evGW@r2SCAN gives AsAl<sub>4</sub>B<sub>3</sub>N<sub>8</sub> [P3m1, No. 156] a calculated band gap of 2.68 eV. revTPSS gives Sc3C2 [R-3m] a calculated band gap of 0.00 eV. As measured, Bi2S3 (Pnma) has a band gap of 1.3 eV (298 K). DFT (r2SCAN) gives Bi<sub>2</sub>S<sub>3</sub> (bismuth trisulfide) [R-3c, No. 167] a calculated band gap of 1.29 eV. hybrid DFT (HSE06) predicts that Ga<sub>2</sub>Al<sub>2</sub>Te<sub>5</sub>Se [P1, No. 1] has a calculated band gap of 1.48 eV.